First-principles data

Q: What does DFT-r2SCAN give for a Ga atom (bonded to 4 O; 3.91 Å from the defect) at an O vacancy (charge 0; the missing O was bonded to 1 In, 1 Ga and 1 Zn; nearest metals Zn at 1.7 Å, In at 2.0 Å, Ga at 2.6 Å, Zn at 3.2 Å and Ga at 3.6 Å) in amorphous 1:3:2 indium-gallium-zinc oxide (remark: not checked against measurements; a learned potential made the glass; with the core hole its sign may differ)?
A: The initial-state Ga 1s binding-energy shift (relative to its element's mean in the defect-free film) is 0.31 eV and the initial-state Ga 1s binding-energy shift (relative to the same atom without the defect) is 0.09 eV.

Q: What does optB88-vdW//rev-vdW-DF2 give for the reaction Rh(EtCp)* + H* → Rh* + EtCpH* on Rh(211) (EtCpH: 1-ethylcyclopentadiene) (remark: the same calculation in rev-vdW-DF2 missed its lab check; the saddle is only one stage's, and another may be higher; DFT didn't follow the whole path; the saddle is mainly another motion than the bond's breaking)?
A: The activation barrier from the separately adsorbed reactants is 1.08 eV.

Q: What does DD-PBE0 on HSE06 geometries give for the (Ge(Si) + V(C)) complex in 4H-silicon carbide (4H polytype, charge -1, spin 1/2, on the hexagonal site of C and the hexagonal site of Si, about C1 symmetry, nucleus: Ge with 3 C at 1.99 to 2.02 Å, part of the defect, 2.97 Å from the atom with the most spin) (remark: the isotropic part lacks core polarization)?
A: The isotropic ⁷³Ge hyperfine coupling a is -62.3 MHz and the axial ⁷³Ge hyperfine coupling b (A∥ = a + 2b) is -3.91 MHz.

Task: estimate the PBEsol ΔSCF on r²SCAN+rVV10 geometries result for a C atom (in C4F6; bonded to F and 2 C, and to Si of the surface) of reacted hexafluorobutadiene (inserted into a surface Si-O bond) on dried non-crystalline SiO2 with strained, surface-exposed Si and free OH at an areal density of 1.4 nm⁻² (adsorbed at a surface density of 0.69 × 10¹⁴ per cm²) (remark: not checked against measurements; one small patch, and a learned potential made the glass; the surface is metastable, as it has a lower form; other products may be lower).
Answer: core-level C 1s binding-energy shift (relative to C bonded to 2 C and F in gaseous C4F6) -0.80 eV